PET-OMAD-S (machine-learned potential) gives Tl3AsSeS2 (space group Cm) a cell volume per atom of 26.5 Å^3/atom.
GGA-PBEsol gives tetragonal TiV2Cr (space group P4/mmm) a cell volume per atom of 13.3 Å^3/atom.
r2SCAN-L predicts that MgYCoCu3 (space group R3m) has a cell volume per atom of 15.0 Å^3/atom.
r²SCAN predicts that rhombohedral La3Au3AsP2H3 (space group R3) has a cell volume per atom of 18.1 Å^3/atom.